First-principles data

compound & space group & case & theory & largest persistent d-electron local moment in the paramagnet [Bohr magnetons] & largest instantaneous d-shell magnetic moment [Bohr magnetons] & quasiparticle mass enhancement \\
\hline
Ni$_{9}$CrSc$_{2}$ & P4/mmm, tetragonal & +1% axial strain in the [001] direction & PBEsol+DMFT & 1.673 & 2.614 & 2.333 \\